K2CuAuC4 (potassium copper gold carbide) (P4/mmm), with the lattice vectors of Rb2CuAuC4; r2SCAN; mean distance to the nearest neighbour 1.905 Å; mean distance from the K site to its 8 nearest neighbours 3.242 Å
Fe3B (triiron boride) (Pnma), uniaxially strained by +1.5% along [001], zero transverse strain; HSE06; computed band gap 0.00 eV
MnCr2GeS6 (R3), 38% unlike-species pairs, R3 ordering; PET-OMat-S (machine-learned potential); elastic constant C44 56.01 GPa; highest zone-centre vibration of the computed cell 329.7 cm⁻¹; energy relative to the R3 order with 100% unlike pairs -5.277 meV/atom; Poisson's ratio (Hill average) 0.176; longitudinal speed of sound in a polycrystal 5.485 km/s; transverse speed of sound in a polycrystal 3.439 km/s
BaSrCrNbO6 (F-43m), antiferromagnetic order between adjacent (001) planes; DD-RSH-CAM; computed band gap 4.77 eV
Ru2IrO6 (ruthenium iridium oxide) (P-3m1), +1.6% biaxial strain parallel to (0001); MACE-MPA-0 (machine-learned potential); energy relative to the unstrained cell 5.461 meV/atom; mean in-plane stress, positive in tension 5.454 GPa
SrLaAgSe3 (strontium lanthanum silver selenide) (C2/m); HSE06; lattice constant a 18.82 Å; lattice constant b 4.248 Å; lattice constant c 8.720 Å; density 5.611 g/cm³; mean distance to the nearest neighbour 2.889 Å; β of the conventional cell 104.1 °
Ni2AuSn intermetallic (F-43m); LDA; volume 14.2 Å³ per atom
C2H6N10O2 (P-1), pressure: 1.5 GPa; DD-r2SCANH; computed band gap 6.03 eV
ScTi2NiO6 (scandium titanium nickel oxide) (R3); r2SCAN; density of states within about 0.2 eV of the Fermi level 0.368 states/eV per atom; spin polarisation near the Fermi level -99.52 %; largest spin moment on one atom 1.555 μB
alpha-tungsten hexachloride, pressure: 3 GPa; HSE06+D3; computed band gap 2.46 eV
SrPdPt2O6 (strontium palladium platinum oxide) (Cmmm); r2SCAN; volume 12.4 Å³ per atom
Ti2PdNi3Al2 intermetallic (P3m1), uniaxial strain ε = -2% along [1-100]; r2SCAN; mean transverse strain 0.632 %